First-principles data

At the r2SCAN ΔSCF on r2SCAN+rVV10 geometries level, a C atom (in a molecule with no bond to the surface; bonded to 3 H and N; one of 8 alike) of intact adsorbed Zr(NMe2)4 on amorphous SiO2 with 4.1 Si-CH3 groups/nm² (adsorbed at a surface density of 0.69 × 10¹⁴ per cm²) (remark: not checked against measurements; one small patch, and a learned potential made the glass) shows a core-level shift (CLS) of C 1s relative to C with 3 H and one N as bonded neighbours in the isolated Zr(NMe2)4 molecule of -0.80 eV, an initial-state component of the C 1s chemical shift with respect to carbon bonded to 3 H and one N in gaseous tetrakis(dimethylamino)zirconium of -0.28 eV and a final-state (screening) part of the C 1s shift (relative to C bonded to 3 H and N in gaseous Zr(NMe2)4) of -0.52 eV.